When Cr at a substitutional site in diamond cubic silicon in Fd-3m, cubic (charge -1, spin 3/2, about C3v symmetry, nucleus: Cr with 4 Si at 2.43 Å, part of the defect and with the most spin) is calculated with PBEsol on HSE06 geometries, the atomic spin population (Voronoi partitioning) is 2.810 electrons.